BaF$_{2}$ (No. 4) by PBE → calculated density 4.83 g cm⁻³, energy above the convex hull of competing phases 75 meV/atom, cohesive energy E$_{c}$ 5.22 eV/atom; vs expt.: BaF2 (Fm-3m): cohesive energy 5.31 eV per atom (heats of formation); BaF2 (fluorite, Fm-3m): density 4.89 g/cm³ (single crystal)